First-principles data

Formula  System  Functional  Remark  Bader effective charge of the Si being attacked [e]  Bader charge of the fluorine from the molecule [e]
amorphous SiO2 (OH/Si = 1/6, modeled as Si36O75H6)  reaction Si-OH + HF → Si-F + H2O of one molecule with one Si-OH bond, at one 1.61 Å bond picked as typical, with the attacked Si bonded to 4 O, and the leaving O to 1 H and 1 Si at an angle of 124° to the bond, in the product  r2SCAN+rVV10  the glass is a bond-switching model  3.28  -0.85